Within r2SCAN, the Ga_Hf–Va_O pair in HfZrO4 (Pc) (atomically ordered alloy, global-minimum geometry for each charge state q) (remark: not checked against measurements) is found to have a relaxation volume (charge state +1, electron reservoir at the VBM) of -3.0 Å³, a relaxation volume for q = +1, E_F at the CBM of -0.9 Å³, a dΔE_f/dε for (001) in-plane biaxial strain (positive in tension), q = +1, ε_F = 0 at the VBM of 87 meV/% and a first derivative of the defect formation energy with respect to tensile strain, [100] uniaxial stress, q = +1, Fermi level pinned at the top of the valence band of 21 meV/%.
Ag on Al's site in alpha-Al2O3 (R-3c) (in its lowest form at each charge) was studied in HSE06 (remark: not checked against measurements), where its Ω_rel at q = 0 equals 9.1 Å³.
Cl on the Ru site in cubic AlRu (#221) was studied in r2SCAN, where its Ω_rel (supercell size: 216 sites) equals 8.2 Å³, its minimum interatomic distance between the defect atom and Al equals 2.36 angstrom, its Δr(Cl), displacement of the defect atom from the site centre equals 0.55 angstrom and its net atomic charge of the Cl defect atom from Bader analysis equals -0.89 e.
A Cu_Si center in zinc-blende SiC (minimum-energy configuration at every charge state) was studied in HSE06 (remark: the spin is unsure; not checked against measurements), where its relaxation volume (charge state +1, electron reservoir at the VBM) equals 2.9 Å³, its relaxation volume for q = +1, E_F at the CBM equals 2.5 Å³, its dΔE_f/dε for (001) in-plane biaxial strain (positive in tension), q = +1, ε_F = 0 at the VBM equals -57 meV/%, its strain derivative of the defect formation energy for uniaxial stress along [110] (tensile strain positive), charge state +1, E_F at the VBM, minimum over defect orientations equals -53 meV/% and its formation energy change per unit tensile strain under [110] uniaxial stress, highest value over orientations, q = +1, E_F at the valence band maximum equals -7 meV/%.
The Va_Mg–Va_O pair in MgO (Fm-3m) (minimum-energy configuration at every charge state) was studied in HSE06 (remark: not checked against measurements), where its relaxation volume (charge state -2, electron reservoir at the VBM) equals 6.5 Å³, its relaxation volume for q = -2, E_F at the CBM equals -14.1 Å³, its (dE_f/dε_∥)_min over orientations, (001) biaxial strain, tension positive, q = -2, E_F = E_VBM equals -110 meV/%, its biaxial strain coefficient of the defect formation energy ((001) plane, tensile positive), highest value over all orientations, charge state -2, Fermi energy at the valence-band edge equals -84 meV/%, its strain derivative of the defect formation energy for uniaxial stress along [110] (tensile strain positive), charge state -2, E_F at the VBM, minimum over defect orientations equals -52 meV/% and its formation energy change per unit tensile strain under [110] uniaxial stress, highest value over orientations, q = -2, E_F at the valence band maximum equals -40 meV/%.
The F_O–Ti_Hf pair in ferroelectric orthorhombic HfO2 (minimum-energy configuration at every charge state) was studied in DD-r2SCAN (remark: not checked against measurements), where its relaxation volume (charge state -1, electron reservoir at the VBM) equals 3.0 Å³ and its relaxation volume for q = -1, E_F at the CBM equals 1.2 Å³.
Within HSE06, a N_i center in diamond cubic Si (Fd-3m) (minimum-energy configuration at every charge state) is found to have an Ω_rel at q = 0 of 4.3 Å³, a (dE_f/dε_∥)_min over orientations, (001) biaxial strain, tension positive, q = 0 of -122 meV/%, a (dE_f/dε_∥)_max over orientations, (001) biaxial strain, tension positive, q = 0 of 143 meV/%, a minimum ∂E_form/∂ε over orientations, uniaxial tension along [110] with lateral relaxation, charge state 0 of -60 meV/% and a rate of change of the formation energy with uniaxial-stress tensile strain along [110], q = 0, highest value over orientations of 137 meV/%.
Within HSE06, the Al_Ga–Va_Ga pair in monoclinic Ga2O3 (at the lowest point of the migration energy curve) (remark: depends on the cell's size; a rival form or path lies close; not checked against measurements) is found to have a relaxation volume (charge state -3, electron reservoir at the VBM) of 1.4 Å³ and a relaxation volume for q = -3, E_F at the CBM of -20.8 Å³.
Within HSE06, a Bi_In center in cubic In2O3 (minimum-energy configuration at every charge state) (remark: not checked against measurements) is found to have a relaxation volume (charge state +1, electron reservoir at the VBM) of 6.2 Å³ and a relaxation volume for q = +1, E_F at the CBM of 12.2 Å³.
Within r2SCAN, an Al_i center in hexagonal GaN (at the lowest point of the migration energy curve) (remark: not checked against measurements) is found to have a relaxation volume (charge state +3, electron reservoir at the VBM) of 13.1 Å³ and a relaxation volume for q = +3, E_F at the CBM of 30.3 Å³.
Within r2SCAN, the Va_S–H_i pair in zinc-blende ZnS (F-43m) (minimum-energy configuration at every charge state) (remark: not checked against measurements) is found to have a relaxation volume (charge state -1, electron reservoir at the VBM) of -12.5 Å³, a relaxation volume for q = -1, E_F at the CBM of -21.8 Å³, a (dE_f/dε_∥)_min over orientations, (001) biaxial strain, tension positive, q = -1, E_F = E_VBM of -1 meV/%, a biaxial strain coefficient of the defect formation energy ((001) plane, tensile positive), highest value over all orientations, charge state -1, Fermi energy at the valence-band edge of 150 meV/%, a strain derivative of the defect formation energy for uniaxial stress along [110] (tensile strain positive), charge state -1, E_F at the VBM, minimum over defect orientations of 0 meV/% and a formation energy change per unit tensile strain under [110] uniaxial stress, highest value over orientations, q = -1, E_F at the valence band maximum of 79 meV/%.
Within r2SCAN, Ir on Al's site in B2 NiAl (Pm-3m) (remark: not checked against measurements) is found to have a defect relaxation volume of 1.8 Å³, a slope of the defect formation energy versus biaxial strain in the (001) plane (tensile positive) of -15 meV/% and a dE_f/dε (uniaxial stress ∥ [100], tensile ε > 0) of -4 meV/%.
A Si_Hf center in zircon-type HfSiO4 (minimum-energy configuration at every charge state) was studied in DD-r2SCAN (remark: not checked against measurements), where its relaxation volume (charge state -1, electron reservoir at the VBM) equals 2.5 Å³ and its relaxation volume for q = -1, E_F at the CBM equals -1.4 Å³.
An Au_Sc center in L12 Al3Sc (Pm-3m) was studied in PBEsol (remark: not checked against measurements), where its defect relaxation volume equals 3.4 Å³, its (dE_f/dε_∥)_min over orientations, (001) biaxial strain, tension positive equals -37 meV/%, its largest (most positive or least negative) strain derivative of the formation energy among defect orientations, (001) biaxial tension equals -16 meV/%, its minimum ∂E_form/∂ε over orientations, uniaxial tension along [100] with lateral relaxation equals -24 meV/% and its dE_f/dε for uniaxial stress ∥ [100] (ε > 0 in tension, max. over orientations) equals -7 meV/%.
Within HSE06, Sb on N's site in wurtzite AlN (P63mc) (in its lowest form at each charge) (remark: not checked against measurements) is found to have a relaxation volume (charge state +2, electron reservoir at the VBM) of 21.2 Å³, a relaxation volume for q = +2, E_F at the CBM of 35.2 Å³, a dΔE_f/dε for (001) in-plane biaxial strain (positive in tension), q = +2, ε_F = 0 at the VBM of -278 meV/%, a strain derivative of the defect formation energy for uniaxial stress along [100] (tensile strain positive), charge state +2, E_F at the VBM, minimum over defect orientations of -122 meV/% and a formation energy change per unit tensile strain under [100] uniaxial stress, highest value over orientations, q = +2, E_F at the valence band maximum of -52 meV/%.
Within r2SCAN, a C_i center in diamond-cubic Ge (at the lowest point of the migration energy curve) (remark: this method missed its lab check) is found to have an Ω_rel at q = 0 of 13.3 Å³.
A Sn_i center in hexagonal La2O3 (P-3m1) (at the lowest point of the migration energy curve) was studied in r2SCAN (remark: not checked against measurements), where its Ω_rel at q = 0 equals 40.4 Å³.
Within RPBE, a H_N center in WC-type TaN (remark: a doubtful electronic state; not checked against measurements) is found to have a defect relaxation volume of 1.5 Å³, a slope of the defect formation energy versus biaxial strain in the (001) plane (tensile positive) of -69 meV/%, a minimum ∂E_form/∂ε over orientations, uniaxial tension along [100] with lateral relaxation of -58 meV/% and a dE_f/dε for uniaxial stress ∥ [100] (ε > 0 in tension, max. over orientations) of 43 meV/%.
Within PBEsol, interstitial Mg in rutile SnO2 (P42/mnm) (in the lowest form on its migration path) (remark: not checked against measurements) is found to have a relaxation volume (charge state +2, electron reservoir at the VBM) of 8.3 Å³ and a relaxation volume for q = +2, E_F at the CBM of 25.5 Å³.
Within HSE06, B on Ge's site next to interstitial H in zinc-blende SiGe (F-43m) (an ordered alloy, in its lowest form at each charge) (remark: not checked against measurements) is found to have an Ω_rel at q = 0 of -10.1 Å³, a rate of change of formation energy with (001) in-plane biaxial tensile strain at charge 0 of 70 meV/%, a minimum ∂E_form/∂ε over orientations, uniaxial tension along [110] with lateral relaxation, charge state 0 of 12 meV/% and a rate of change of the formation energy with uniaxial-stress tensile strain along [110], q = 0, highest value over orientations of 55 meV/%.
The F_O–Li_Zn pair in InGaZnO4 (P2/m) (ordered cation arrangement, most stable geometry at each charge q) was studied in HSE06 (remark: not checked against measurements), where its relaxation volume (charge state +1, electron reservoir at the VBM) equals 2.0 Å³ and its relaxation volume for q = +1, E_F at the CBM equals 5.7 Å³.
A H_i center in monoclinic ZrO2 (P2_1/c) (minimum-energy configuration at every charge state) was studied in HSE06 (remark: not checked against measurements), where its relaxation volume (charge state +1, electron reservoir at the VBM) equals 0.9 Å³, its relaxation volume for q = +1, E_F at the CBM equals 0.3 Å³, its dΔE_f/dε for (001) in-plane biaxial strain (positive in tension), q = +1, ε_F = 0 at the VBM equals -24 meV/% and its first derivative of the defect formation energy with respect to tensile strain, [100] uniaxial stress, q = +1, Fermi level pinned at the top of the valence band equals 21 meV/%.
F migration by the interstitial mechanism in TiSi2 (Fddd) (at the highest saddle for diffusion in three dimensions, F next to 1 Si and 1 Ti) was studied in r2SCAN (remark: rough, from a coarse k-mesh), where its defect relaxation volume equals 14.8 Å³.
A Ti_i center in β-Si3N4 (P6_3/m) (minimum-energy configuration at every charge state) was studied in HSE06 (remark: not checked against measurements), where its relaxation volume (charge state +1, electron reservoir at the VBM) equals 2.8 Å³ and its relaxation volume for q = +1, E_F at the CBM equals 5.0 Å³.